Simulation summary

| Compound | System | Functional | Remark | Activation barrier from reactants adsorbed at infinite separation [eV] |
|---|---|---|---|---|
| reaction Ir(EtCp)(cod)* + O* → Ir(EtCp)* + cyclo[CH(O)CH2CH2CHCHCH2CH2CH]* on Ir(211) precovered with 7.7 O per nm² | 1.82 nm² cell, cod: 1,5-cyclooctadiene | rev-vdW-DF2 | this method missed its lab check on clean surfaces' barriers; the path may rise further; only an estimate, as no saddle converged; further bonds break past the saddle | 3.05 |
| the reaction MoCp2Cl2* + BH2* → MoCp2Cl* + BH2Cl* on Mo(110) | - | rev-vdW-DF2 | this method missed its lab check; further bonds break past the saddle | 1.00 |